In3PAs2 in P3m1 | DFT-PBE | mean atomic volume 28.4 A^3/atom